Calculated properties

Th₄GeSb₃ (space group P2/c, #13), (10-1) surface plane by BEEF-vdW, on RPBE's structures -> adsorption energy ΔE_N calculated with the BEEF-vdW functional -1.22 eV